DFT results

| compound | system | method | remark | result |
|---|---|---|---|---|
| F-transfer step from adsorbed BF₃ to the Ir(100) surface, BF₃* → BF₂* + F* | - | harmonic transition-state theory on r²SCAN+rVV10//rev-vdW-DF2 | the same calculation in rev-vdW-DF2 missed its lab check on barriers | log10 of the forward rate constant in s⁻¹ at 200 °C 5.5; log10 of the forward rate constant in s⁻¹ at 300 °C 6.5; log10 of the forward rate constant in s⁻¹ at 400 °C 7.3; log10 of the reverse rate constant in s⁻¹ at 300 °C, per site at unit coverages 9.8; common logarithm of the reaction probability per molecule striking the surface from the gas at 300 °C -5.5 |
| HCOOH* to HCO* + OH* conversion on a chd-precovered Ru(101̄5) surface (1.2 chd per nm²) | 1.69 nm² cell, chd: 1,3-cyclohexadiene | harmonic transition-state theory on optB88-vdW//rev-vdW-DF2 | the same calculation in rev-vdW-DF2 missed its lab check on clean surfaces' barriers | log10 of the forward rate constant in s⁻¹ at 200 °C 9.3; log10 of the forward rate constant in s⁻¹ at 300 °C 10.0; log10 of the forward rate constant in s⁻¹ at 400 °C 10.5; log10 of the reverse rate constant in s⁻¹ at 300 °C, per site at unit coverages 3.7 |
| reaction C₂H₅* + O* → C₂H₄* + OH* on the Rh(100) surface | - | harmonic transition-state theory on RPBE//rev-vdW-DF2 | a lower path, on which other bonds change too, may exist | 200 °C forward rate constant per site at unit coverages, log10(k/s⁻¹) 4.9; 300 °C forward rate constant per site at unit coverages, log10(k/s⁻¹) 6.2; 400 °C forward rate constant per site at unit coverages, log10(k/s⁻¹) 7.1; log10 of the reverse rate constant in s⁻¹ at 300 °C, per site at unit coverages 2.8 |
| decomposition of surface-bound Al(CH₂CHCH₂)(CH₃)₂ to surface-bound Al(CH₂CHCH₂)(CH₃) and CH₃ on aluminum-terminated NiAl(100) | - | harmonic transition-state theory on rev-vdW-DF2 | this method missed its lab check on barriers | log10 of the forward rate constant in s⁻¹ at 200 °C 9.4; log10 of the forward rate constant in s⁻¹ at 300 °C 10.0; log10 of the forward rate constant in s⁻¹ at 400 °C 10.4; log10 of the reverse rate constant in s⁻¹ at 300 °C, per site at unit coverages 5.8; common logarithm of the reaction probability per molecule striking the surface from the gas at 300 °C 0.0 |